Calculated properties

Crystal & Space group & Theory & Calculated band gap [eV] \\
\hline
trigonal barium nitride hydride (Ba$_2$NH) & No. 164 & r²SCANh & 2.4 \\
tetragonal Rh$_2$CaP$_2$ & No. 139 & r²SCAN & 0.0 \\
rhombohedral Pd$_2$LaGe & No. 166 & r²SCAN & 0.0 \\
monoclinic NiP$_8$ & No. 12 & r²SCAN+rVV10 & 0.1 \\
rhombohedral ZrInRbBr$_6$ & No. 146 & r²SCAN+rVV10 & 2.6 \\
orthorhombic GaNaCs$_2$As$_2$ & No. 72 & r²SCAN+rVV10 & 1.6 \\
rhombohedral TaK$_2$SbO$_6$ & No. 166 & G0W0 with spin-orbit coupling & 3.7 \\
tetragonal FeMnNaAs$_2$ & No. 119 & r²SCAN & 0.0 \\